Simulation summary

compound	system	method	remark	result
α-cristobalite SiO₂ (101) with silanol number α_OH = 4.9 nm⁻² (single silanols)	C atom (in C2H7AlN; bonded to 2 H, C and Al) of the adsorbed product of the step O-AlEt2* + NH3 → O-AlEt(NH2)* + C2H6 (earlier: AlEt3 monomer binds at O-H and loses Et as C2H6), adsorbed at an areal density of 0.61/nm²	r²SCAN+rVV10	the product may have lower forms	C-H bond distance 1.10 angstrom; C-C bond distance 1.54 angstrom; C-Al bond distance 1.95 angstrom; vertical distance above the highest heavy atom of the adsorbate-free surface 2.2 angstrom
bare, unpassivated amorphous InGaZnO₄	C atom (in C2H8NSi; bonded to 3 H and N; C-N 1.48 Å) of reacted SiH3(NMe2) (split into C2H8NSi (on O and Zn) and H (on Ga)), adsorbed at an areal density of 0.86/nm²	r²SCAN+rVV10	one small patch, and a learned potential made the glass; other products may be lower	C-H bond distance 1.09 angstrom; vertical distance above the highest heavy atom of the adsorbate-free surface 0.7 angstrom
Ir(111), with a quarter layer of O in fcc hollows (2×2)	C atom (bonded to H, O and 2 C) of intact adsorbed AlMe2(OiPr), coverage 0.98 per nm²	r²SCAN+rVV10	at best metastable, as a reacted form is lower	C-H bond distance 1.09 angstrom; C-O bond distance 1.47 angstrom; C-C bond distance 1.52 angstrom; vertical distance above the highest heavy atom of the adsorbate-free surface 1.9 angstrom
clean (001) face of HfO₂ in the monoclinic phase	C atom (in C5H7O2; bonded to H and 2 C) of reacted acetylacetone (enol) (split into C5H7O2 (on Hf) and H (on O)), adsorbed at an areal density of 0.95/nm²	r²SCAN+rVV10	the surface is metastable, as it has a lower form; other products may be lower	C-H bond distance 1.08 angstrom; minimum C–C bond length 1.39 angstrom; longest C-C bond distance 1.40 angstrom; vertical distance above the highest heavy atom of the adsorbate-free surface 2.6 angstrom
Si(111) with a full monolayer of OH in on-top sites	C atom (in C3H9Si; bonded to 3 H and Si; one of 3 alike) of the adsorbed product of the step O-H* + SiMe3(NMe2) → O-SiMe3* + HNMe2, adsorbed at an areal density of 0.87/nm²	r²SCAN+rVV10	an idealized termination; the product may have lower forms	C-H bond distance 1.09 angstrom; C-Si bond distance 1.86 angstrom; vertical distance above the highest heavy atom of the adsorbate-free surface 2.2 angstrom
clean CoSi₂(111) surface with Si–Co–Si trilayer termination	C atom (in CH3; bonded to 3 H, and to Si of the surface) of reacted AlMe2(OiPr) (split into C4H10AlO (on Co and Si) and CH3 (on Si)), adsorbed at an areal density of 0.91/nm²	r²SCAN+rVV10	other products may be lower	C-H bond distance 1.09 angstrom; C–Si(surf) bond length 1.89 angstrom; vertical distance above the highest heavy atom of the adsorbate-free surface 1.9 angstrom
bare Mo(110) surface	C atom (bonded to H and 2 C, and to Mo of the surface; C-C 1.44 to 1.47 Å, C-surface Mo 2.15 Å) of intact adsorbed thiophene, adsorbed at an areal density of 0.89/nm²	r²SCAN+rVV10	at best metastable, as a reacted form is lower	C-H bond distance 1.08 angstrom; vertical distance above the highest heavy atom of the adsorbate-free surface 2.2 angstrom
clean NiSi(010) (Pnma setting, b the shortest axis)	C atom (in C2H5; bonded to 2 H and C, and to Si of the surface) of reacted AlEt3 (split into C4H10Al (on Ni) and C2H5 (on Si)), adsorbed at an areal density of 0.89/nm²	r²SCAN+rVV10	the thin slab distorts; the surface is metastable, as it has a lower form; other products may be lower	C-H bond distance 1.10 angstrom; C-C bond distance 1.52 angstrom; C–Si(surf) bond length 1.91 angstrom; vertical distance above the highest heavy atom of the adsorbate-free surface 1.9 angstrom